Calculated properties

[r²SCAN on r²SCAN+rVV10 geometries] H12Si108 model of a-Si:H with 10% H, reaction Si-H + H2O → Si-OH + H2 of one molecule with one Si-H bond, at one 1.5 Å bond picked for a low product, with the attacked Si bonded to 1 H and 3 Si, and the leaving H to 1 Si (remark: not checked against measurements; a learned potential made the glass; some cells of the glass have a lower form): energy of the unreacted molecule adjacent to the bond vs. the isolated molecule and guest-free glass = 0.02 eV
[DD-RSH-CAM] cubic diamond (C), S on a lattice site: free-to-bound emission linewidth at 300 K (electron capture in charge state +2) = 0.46 eV